PBEsol + Kubo-Greenwood run on PtSi in Pnma, randomly placed Pt vacancies, 3.0 per 100 lattice sites, or 6% of the Pt sites, atoms at rest, averaged over directions (remark: not checked against measurements; the perfect host distorts too; part may come from the host's own distortion) finished: residual resistivity ρ_0 = 86.0 μΩ·cm, residual resistivity per unit defect concentration = 29 μΩ cm per % of sites
HSE06-D3(BJ)//r2SCAN+rVV10 with a ωB97M-V cluster correction run on β-Si3N4(0001) surface with 6.0 NH2/nm² and 6.0 NH/nm², reaction N-H* + SiH2(NEt2)2 → N-SiH(NEt2)2* + H2 (first ligand exchange), A_cell = 1.50 nm² (remark: r2SCAN+rVV10 missed its lab check on barriers) finished: ΔE‡ relative to the adsorbed reactants = 1.52 eV, transition-state energy relative to the separated reactants = 0.77 eV, backward activation energy from the adsorbed product complex = 1.90 eV, maximum rise in energy from any state to a later one on the full reaction and desorption profile = 1.52 eV
r2SCAN+rVV10 run on a free-standing (-101) film of 10 cation layers cut from monoclinic (P21/c) ZrO2, bare (remark: not checked against measurements) finished: surface energy per unit area (mean of both faces) = 1.65 J/m2, ΔE vs. bulk monoclinic (P21/c) = 364.9 meV per cation, unsigned vacuum potential jump ΔV_vac between opposite faces = 0.00 eV
harmonic transition-state theory on rev-vdW-DF2 run on HI* + O* → OH* + I* on Rh(111) (remark: this method missed its lab check on barriers; a lower minimum lies just before the saddle) finished: common logarithm of the rate constant of the forward reaction in s⁻¹ per site, at 200 °C and unit coverages = 13.0, common logarithm of the rate constant of the forward reaction in s⁻¹ per site, at 300 °C and unit coverages = 12.8, common logarithm of the rate constant of the forward reaction in s⁻¹ per site, at 400 °C and unit coverages = 12.7
rev-vdW-DF2 run on reaction Ti(N(CH3)2)3(Cp)* → Ti(CH3NCH2)(N(CH3)2)2(Cp)* + H* on Al-terminated Al3Ti(110) finished: breaking C-H bond distance at the TS = 1.57 Å, ν‡ (magnitude of the imaginary frequency, fixed slab) = 1141 1/cm, net adsorbate charge at the transition state from Bader analysis = -1.19 e, ZPVE correction to the forward barrier height = -0.19 eV
RPBE//r2SCAN+rVV10 run on bare TiN(100), inhibitor layer of pyridine (bound by pyridine → C5H4N* + ½ H2), 1.78 nm² cell (remark: r2SCAN+rVV10 missed its lab check on layers' densities and losses; its electronic state is in doubt) finished: reaction energy per added molecule from 3.4 to 3.9 per nm² = 0.51 eV, reaction energy per added molecule from 3.9 to 4.5 per nm² = 1.82 eV, reaction energy per added molecule from 4.5 to 5 per nm² = 2.19 eV
r2SCAN+rVV10 run on OSG (SiCOH) with one methyl group per Si atom (modeled as Si22C22O33H66), one NH3 molecule, saddle point at one cell's diffusion bottleneck, centred 1.51 Å from the closest atom of the pristine glass, with a shortest contact of 2.10 Å (H–H) (remark: the glass is a bond-switching model; one of the path's saddles is unconfirmed, so the barrier may be too low) finished: largest harmonic wavenumber of the guest species with the host immobilized = 3570 1/cm, 2nd highest harmonic frequency of the guest (host atoms fixed) = 3560 1/cm, 3rd highest harmonic normal-mode frequency of the gas species with the glass network fixed = 3440 1/cm, guest harm. vib. freq. (4th highest, glass fixed) = 1640 1/cm, guest harm. vib. freq. (5th highest, glass fixed) = 1640 1/cm, guest harm. vib. freq. (6th highest, glass fixed) = 1040 1/cm
DFT (LDA) run on wz-AlN:Mg,Ti with 8.33% Mg and 8.33% Ti as percentages of all cation sites, single-domain (0001) epitaxial film, +1% biaxial strain, alloy modeled by one Al40Mg4Ti4N48 SQS (remark: not checked against measurements) finished: e33 = 2.30 C/m², e31 = -0.62 C/m², e15 = -0.24 C/m², effective thin-film piezoelectric coefficient e31,f = -1.67 C/m²
DFT-PBEsol run on hexagonal close-packed ruthenium, Ru vacancy (remark: this method missed its lab check) finished: ΔE_f at a hydrostatic volume change ΔV/V_0 = -1.5% = -145 meV, ΔE_f at a hydrostatic volume change ΔV/V_0 = +1.5% = 126 meV, strain-induced change in formation energy, (001) biaxial strain of -2% = -335 meV, strain-induced change in formation energy, (001) biaxial strain of +2% = 176 meV, change in defect formation energy at -1% strain under uniaxial stress along [100] = -57 meV, change in defect formation energy at +1% strain under uniaxial stress along [100] = 38 meV
r2SCAN+rVV10 run on Cu adatom on freestanding h-BN (monolayer) with a Stone-Wales bond-rotation defect, initial adsorption site, atom arriving from below (remark: the atom heals the defect) finished: net atomic charge of Cu from Bader analysis = -0.01 e, Hirshfeld magnetic moment of Cu = 0.60 μ_B, total magnetisation = 1 μ_B, distance of closest approach between Cu and B atoms = 2.07 Å
hybrid DFT (HSE06) run on alpha-gallium nitride, substitutional Cr impurity at the Ga site, total magnetization (μB): 2 for q = +1, 3 for q = 0 (remark: such barriers missed their lab check, and real ones can be far lower) finished: Marcus activation energy for electron capture by the defect in charge state +1 = 0.06 eV, E_b,p (classical, CC diagram, q = 0 before capture) = 0.64 eV, Marcus barrier height for hole trapping at the defect with charge 0 = 0.51 eV
ωB97M-V//ωB97X-D3(BJ) run on dissociative attachment process e + CuO2 → O + CuO⁻ in the gas phase (remark: not checked against measurements; unsure, as CCSD(T) disagrees; the double hybrid and the other functionals disagree; a ground state's spin is unsure) finished: thermochemical threshold at 0 K = 1.15 eV